Simulation summary

- cesium metatantalate in Cmmm, #65: MN15-L theoretical smallest direct gap 3.001 eV